Calculated properties

BiPtY (P42/mmc) was studied in SevenNet-0 (machine-learned potential), where its wavenumber of the lowest-lying optical phonon at the Brillouin zone centre (negative if imaginary) equals 59.09 cm-1.

Within rigid-ion Morse (force field), Ti3SrBa2O9 (Pmm2) (+1% [010] uniaxial strain) (remark: doubtful) is found to have a wavenumber of the lowest-lying optical phonon at the Brillouin zone centre (negative if imaginary) of 100.9 cm-1.